Calculated properties

Q: What does PW6B95-D3(BJ)//ωB97X-D3(BJ) give for the gas-phase ligand exchange TiBr4 + Al(C2H5)3 → Ti(C2H5)Br3 + Al(C2H5)2Br (remark: not checked against measurements)?
A: The 298 K enthalpy of the transition structure for elementary step 2 of 2 on the singlet PES relative to infinitely separated reactants is -31.0 kJ mol⁻¹.

Q: What does optB88-vdW//r²SCAN+rVV10 give for the reaction Ru(chd)(CO)3 → Ru(chd)(CO)3* (between the inhibitors; Ru(chd)(CO)3 = tricarbonyl(1,3-cyclohexadiene)ruthenium) at a full inhibitor layer of pyridine (bound by pyridine → pyridine*; 2.5 per nm²) on clean (0001) facet of Ru (A = 1.57 nm² per cell) (remark: not checked against measurements; the inhibitors move aside, over an unknown barrier; the top may be a constrained point on the way into the layer)?
A: The TS energy relative to separated reactants is 0.70 eV and the energy barrier with respect to the adsorbed state is 1.48 eV.

Q: What does one-shot HSE06 on r²SCAN+rVV10 orbitals and geometries give for a free-standing Hf0.5Zr0.5O2 slab (parent phase: tetragonal P42/nmc, orientation: (101), cation layers: 5) (indexing cell: 3.6 × 3.6 × 5.2 Å, cation order: alternating Hf/Zr planes, H2O coverage: 3 per 45 Å² cell on each face) (remark: the same calculation in r2SCAN+rVV10 missed its lab check; it may have no barrier to the lower form; only metastable)?
A: The surface energy σ (mean of both faces, relative to the crystal and free H2O at 0 K) is 0.01 J/m^2 and the total-energy change on adsorption per H2O added to the pristine slab (negative if stabilizing) is -1.101 eV.

Q: What does ωB97X-D3(BJ) give for gaseous n-C3F7OCH3⁻ (doublet, in loosely held pieces, anion of: heptafluoropropyl methyl ether)?
A: The net atomic charge of oxygen in the Hirshfeld scheme is -0.41 e, the lowest F Hirshfeld atomic charge is -0.20 e, the max. Hirshfeld charge on one F atom is -0.08 e, the net Hirshfeld spin population at the O site is 0.00 and the Hirshfeld spin population ρ_spin of each F is 0.00.

Q: What does LDA give for Ga-doped rocksalt AlN with 83.3% of the cation sites substituted (stress-free, Ga40Al8N48 SQS supercell, one configuration) (remark: the same calculation in HSE06 missed its lab check)?
A: The computed electronic band gap (counting any defect levels) is 1.03 eV.

Q: What does ωB97M(2)//PBE0-D3(BJ) give for the gas-phase reaction Si(NMe2)3(NEtMe) → Si(NHMe)(NMe2)3 + C2H4 (remark: not checked against measurements)?
A: The enthalpy of reaction at 298 K is 83.8 kJ mol⁻¹.

Task: estimate the r²SCAN+rVV10 result for one Ne atom in Si3N4 in the amorphous state (lowest-energy interstitial site of one cell, centre 2.35 Å from the nearest pristine host atom, shortest contact with the host Ne···N 2.45 Å, static configuration) (remark: a learned potential made the glass).
Answer: Bader atomic charge Q(Ne) -0.06 e, max. glass-atom displacement 0.11 Å and strain energy of the glass network 0.06 eV

Q: What does HSE06 ΔSCF give for an Al atom (bonded to 5 O at 1.77 to 1.99 Å; 2.1 Å from the defect's centre; 1.9 Å into the amorphous Al2O3 from the interface at the Ga face (0001) of Al0.25Ga0.75N) at an O vacancy (charge +2; 0.8 Å into the amorphous Al2O3 from the interface at the Ga face (0001) of Al0.25Ga0.75N) in a stack of Al2O3 on (0001) Al0.25Ga0.75N (remark: atoms' shifts narrowly missed their lab check; one small model of the interface; the glass has partly ordered; the frozen core made Al's shifts 12% off in test molecules; includes this model's interface dipole)?
A: The Al 2p core-level shift (CLS) from the mean binding energy inside the Al0.25Ga0.75N in the absence of the defect is 1.99 eV.

Q: What does r2SCAN give for Mg migration by the vacancy mechanism in hexagonal La2O3 [P-3m1] (path: the lowest for long-range travel within one plane, on La's site, paired with a vacancy of La, charge -4) (remark: the pair may not be bound; a rival form or path lies close; not checked against measurements)?
A: The migration energy Em at ΔV/V0 = -1.5% (hydrostatic) is 1.502 eV, the migration energy at +2% biaxial strain in the (001) plane is 1.591 eV, the migration energy at -1% strain under uniaxial stress along [100], most favorable orientation is 1.404 eV and the migration energy at +1% strain under uniaxial stress along [100], most favorable orientation is 1.450 eV.

Task: estimate the r²SCAN + spin-orbit coupling + Boltzmann transport with a constant mean free path result for ScPtIn [No. 189] (cell and coordinates from the r²SCAN meta-GGA) (remark: the same calculation in r2SCAN missed its lab check; so anisotropic that a polycrystal's value can lie far from the mean).
Answer: normal Hall coefficient at 295 K (low field along a, negative for n-type conduction) 1.79 ×10⁻¹⁰ m³/C, 295 K low-field ordinary Hall coefficient (B along c, electrons negative, holes positive) 11.2 ×10⁻¹⁰ m³/C and low-field ordinary Hall constant at 295 K, averaged over field directions (positive if hole-like) 4.94 ×10⁻¹⁰ m³/C

Q: What does PBE0-D3(BJ) give for the gas-phase reaction Hf(NMe2)3(dmp) → Hf(NMe2)3 + dmp (dmp: 3-dimethylaminopropyl)?
A: The d_reactant(Hf-C), leaving ligand is 2.265 Å, the d_reactant(Hf-N), leaving ligand is 2.565 Å, the summed Wiberg-Mayer bond order to the departing ligand is 1.00, the net charge on the dissociating ligand in the undissociated reactant from Bader analysis is -0.57 e and the electronic dissociation energy to frozen fragments is 444 kJ mol⁻¹.

Q: What does r2SCAN give for an O atom (bonded to 1 In and 2 Zn; to 2 In and 2 Zn without the defect; 2.56 Å from the defect) at an O vacancy holding two H (charge 0; as two H on metals; the missing O was bonded to 4 In; nearest metals In at 2.3 Å, In at 2.6 Å, In at 2.6 Å, In at 2.8 Å and Zn at 3.0 Å) in amorphous InZnO_x (In/Zn = 1/2) (remark: such values missed their lab check; a learned potential made the glass)?
A: The NQCC C_Q for ¹⁷O is 4.44 MHz and the η (EFG) is 0.85.

Q: What does r²SCAN+rVV10 give for a full inhibitor layer of 1,2-ethanedithiol (bound by ethanedithiol + OH* → C2H5S2* + H2O) on a-HfO2 with an OH site density of 6.7 sites/nm² (inhibitor coverage 3.3 nm⁻² (molecules), 1.19 nm² cell) (remark: one patch of a glass that a learned potential made; the full layer is unfavourable at 200 °C and 100 Pa)?
A: The top of the occupied states of the slab on the absolute (vacuum) energy scale is -5.27 eV and the E_CBM − E_vac of the slab is -1.70 eV.

Q: What does ωB97X-D3(BJ) give for gaseous Rh(CO)(N2) (name: carbonyl(dinitrogen)rhodium)?
A: The d(Rh–C) is 1.878 Å, the centre-to-ligand Rh–N distance is 2.058 Å and the ∠C–Rh–N is 180 deg.

Task: estimate the r²SCAN on HSE06 geometries result for the v(Ga)-H(i) associate in β-Ga2O3 (S = 1/2 center of charge -1 and roughly Cs symmetry, on the Ga site coordinated by 4 O at 1.84 Å on average).
Answer: combined contribution of all gallium atoms to the net spin magnetisation -0.02 electrons, combined contribution of all hydrogen atoms to the net spin magnetisation 0.00 electrons and combined contribution of all oxygen atoms to the net spin magnetisation 1.02 electrons

Q: What does ωB97M-V//ωB97X-D3(BJ) give for gaseous InCl(OSiH3) (name: chloro(siloxo)indium) (remark: not checked against measurements)?
A: The adiabatic ionization energy (AIE) is 7.89 eV.